Calculations on strontium-doped Hf0.75Zr0.25O2 in the polar Pca2_1 phase, Sr on 3.12% of cation sites with compensating V_O on 1.56% of O sites (fully relaxed at zero stress, one Hf23Zr8SrO63 special quasirandom structure, uniform switching path that exchanges the polar and spacer layers) with LDA (remark: not checked against measurements) yield an energy of the reversed state relative to the start, with the dopants left in place of 23.4 meV per formula unit and a spontaneous polarization (half the charge switched along c) of 51.9 μC/cm².

With r²SCAN, we obtain for Hf0.75Zr0.25O2:Ge (Pca2₁, Ge on 3.12% of cation sites) (fully relaxed at zero stress, one Hf23Zr8GeO64 special quasirandom structure, uniform switching path that exchanges the polar and spacer layers) (remark: not checked against measurements) an energy of the reversed state relative to the start, with the dopants left in place of -1.2 meV per formula unit and a spontaneous polarization (half the charge switched along c) of 47.6 μC/cm².

Calculations on polar orthorhombic Hf0.5Zr0.5O2 (space group Pca2_1) with 12.5% of the cations replaced by Al and 6.25% by Mo (fully relaxed at zero stress, one Hf13Zr13Al4Mo2O64 special quasirandom structure, uniform switching path that exchanges the polar and spacer layers) with PBEsol (remark: not checked against measurements) yield an energy of the reversed state relative to the start, with the dopants left in place of -17.4 meV per formula unit and a spontaneous polarization (half the charge switched along c) of 37.1 μC/cm².

Calculations on non-centrosymmetric orthorhombic Pca21 Hf0.5Zr0.5O2 with S on 6.25% of the anion positions (0 GPa, one Hf16Zr16O60S4 quasirandom supercell, spatially uniform +P to −P switching, tetragonal pathway) with r²SCAN (remark: not checked against measurements; the tetragonal structure is no minimum here, so the path may pass by others) yield an energy of the reversed state relative to the start, with the dopants left in place of 0.2 meV per formula unit and a spontaneous polarization (half the charge switched along c) of 63.5 μC/cm².